- Ta2VC3 [Immm]: LDA density of states within about 0.2 eV of the Fermi level 0.441 states/eV per atom
- ordered W$_{0.5}$Mo$_{0.5}$B [I-4m2, no. 119]: r2SCAN density of states within about 0.2 eV of the Fermi level 0.311 states/eV per atom
- MoCrSe6 [Fm-3m]: LDA density of states within about 0.2 eV of the Fermi level 1.000 states/eV per atom, spin polarisation near the Fermi level 22.44 %, largest spin moment on one atom 1.784 μB
- InBiNF [P3m1, no. 156]: r2SCAN+D4 density of states within about 0.2 eV of the Fermi level 0.165 states/eV per atom, mean Fermi velocity 11.22 10⁵ m/s
- silver indium tin antimonide Ag$_{5}$InSnSb [Pmm2, no. 25], (001)-plane biaxial strain: -1.5%: SCAN density of states within about 0.2 eV of the Fermi level 0.297 states/eV per atom
- NbVN2 [Pmm2], -0.8% biaxial strain in the (001) plane: PBE density of states within about 0.2 eV of the Fermi level 0.140 states/eV per atom, energy relative to the unstrained cell 2.892 meV/atom, mean in-plane stress, positive in tension -5.935 GPa
- SnSi$_{4}$C$_{3}$Ge$_{2}$ [R3m, no. 160], at p = 8 GPa: LAK density of states within about 0.2 eV of the Fermi level 0.141 states/eV per atom
- rock-salt ScBi [Fm-3m]: PBE density of states within about 0.2 eV of the Fermi level 0.199 states/eV per atom, mean Fermi velocity 6.064 10⁵ m/s, shear modulus (Hill average) 31.08 GPa, Young's modulus (Hill average) 79.30 GPa, elastic constant C11 132.7 GPa, elastic constant C12 22.00 GPa
- intermetallic ZrMoMn$_{2}$Ru$_{4}$ [R-3m, no. 166], (0001)-plane biaxial strain: +1.5%: LDA density of states within about 0.2 eV of the Fermi level 0.777 states/eV per atom, spin polarisation near the Fermi level 54.53 %, largest spin moment on one atom 3.237 μB
- AsAlN$_{2}$ [P3m1, no. 156]: AM05 density of states within about 0.2 eV of the Fermi level 0.306 states/eV per atom
- intermetallic Li$_{2}$AgAl [Fm-3m, no. 225]: r2SCAN density of states within about 0.2 eV of the Fermi level 0.287 states/eV per atom, mean Fermi velocity 11.08 10⁵ m/s
- ScBN$_{2}$ [P-6m2, no. 187], fixed AlBN$_{2}$ cell: r2SCAN (remark: doubtful) density of states within about 0.2 eV of the Fermi level 0.087 states/eV per atom